Q: What does harmonic transition-state theory on RPBE//rev-vdW-DF2 give for SiH2Cl* dissociation to SiH2* + Cl* at the (110) surface of molybdenum (remark: the saddle is mainly another motion than the bond's breaking)?
A: The log10(k_f/s⁻¹) at 200 °C is 6.7, the log10(k_f/s⁻¹) at 300 °C is 7.7, the log10(k_f/s⁻¹) at 400 °C is 8.4 and the base-10 logarithm of the per-site reverse rate constant in s⁻¹ at 300 °C and unit coverages is 2.0.

Task: estimate the harmonic transition-state theory on rev-vdW-DF2 result for CH2C(CH)O* + O* → CH2C(C)O* + OH* on Ru(10-11) (remark: this method missed its lab check on barriers).
Answer: log10(k_f/s⁻¹) at 200 °C, per site at unit coverages -0.3, log10(k_f/s⁻¹) at 300 °C, per site at unit coverages 2.0, log10(k_f/s⁻¹) at 400 °C, per site at unit coverages 3.7 and base-10 logarithm of the per-site reverse rate constant in s⁻¹ at 300 °C and unit coverages 2.5

Task: estimate the harmonic transition-state theory on optB88-vdW//rev-vdW-DF2 result for the elementary step SiC* -> C* + Si* on the Rh(111) surface (remark: the same calculation in rev-vdW-DF2 missed its lab check on barriers).
Answer: log10(k_f/s⁻¹) at 200 °C 10.5, log10(k_f/s⁻¹) at 300 °C 10.8, log10(k_f/s⁻¹) at 400 °C 11.1 and base-10 logarithm of the per-site reverse rate constant in s⁻¹ at 300 °C and unit coverages 7.2